With r2SCAN+rVV10, we obtain for CdCl<sub>2</sub>IK (Cmcm, no. 63) a formation energy from the elements of -1.53 eV atom⁻¹.